AlInMgTe4 (space group I-4, No. 82), uniaxially strained by -2% along [100] / DFT (PBEsol) / strain energy Es: 0.951 meV/atom / uniaxial stress (+ tensile, − compressive): -0.453 GPa